TbAuIn (No. 189) | PBE | formation energy from the elements -0.8 eV atom⁻¹